Calculated properties

| crystal | space group | functional | remark | result |
|---|---|---|---|---|
| SrLaZr₂O₆ | I4̄2m, #121 | r2SCAN+rVV10 | - | N(E) within ~0.2 eV of E_F 0.353 states/eV per atom |
| K₂TlPO₄ | I4̄2m, #121 | DFT (r2SCAN) | without LO-TO splitting | highest Γ-point phonon frequency 975 cm-1 |
| Ti₅Co | P4/mmm, #123 | BEEF-vdW | - | net magnetization 0.00 μ_B/atom |
| germanium(IV) sulfide | Pna2₁, #33 | DFT (PBEsol) | - | lowest optical phonon frequency at Γ (imaginary shown as negative) 62.04 cm-1; average lattice thermal conductivity at 300 K 1.959 W/mK; average κ_L at 300 K (isotopically pure) 1.978 W/mK |